Compound	Symmetry	Case	Theory	Remark	Result
lithium tantalum niobium oxide Li₂TaNbO₆	C2, No. 5	-0.75% equibiaxial strain in (001)	MACE-MPA-0 (machine-learned potential)	-	E_strain 1.019 meV per atom; mean biaxial stress (tension positive) -1.752 GPa
Ge8SSe7	Pm	+2.4% biaxial strain in the (001) plane, other dimensions held	LDA	-	E_strain 7.850 meV per atom; mean biaxial stress (tension positive) 2.572 GPa
scandium gallium nitride Sc₂GaN₃	P-3m1, No. 164	-0.5% equibiaxial strain in (0001)	PET-OMAD-S (machine-learned potential)	-	E_strain 0.819 meV per atom; mean biaxial stress (tension positive) -2.496 GPa
intermetallic La₃Ir₈Ag	R3m, No. 160	(0001) plane strained biaxially by +1.5%, remaining dimensions unchanged	PET-MAD-S 1.6 (machine-learned potential)	-	E_strain 9.627 meV per atom; mean biaxial stress (tension positive) 5.305 GPa
boron nitride (BN)	-	atomically thin sheet, uniaxially strained by -2.4% along a shortest lattice vector	HSEsol	doubtful: it includes the strain energy of another functional's geometry	E_strain 4.099 meV per atom
tungsten molybdenum sulfide WMoS₄	P-6m2, No. 187	(0001) plane strained biaxially by +2.25%, remaining dimensions unchanged	GFN1-xTB (tight binding)	doubtful: it relaxed to a cell whose proportions differ from the given one's by over 8%	E_strain 11.42 meV per atom; mean biaxial stress (tension positive) 4.534 GPa
CNZr₂	R-3m, No. 166	-1% equibiaxial strain in (0001)	PET-MAD-S 1.6 (machine-learned potential)	-	E_strain 3.664 meV per atom; mean biaxial stress (tension positive) -4.717 GPa
magnesium zinc oxide Mg₃ZnO₄	Cmmm, No. 65	(001) plane strained biaxially by -3%, remaining dimensions unchanged	MACE-MPA-0 (machine-learned potential)	-	E_strain 22.27 meV per atom; mean biaxial stress (tension positive) -13.00 GPa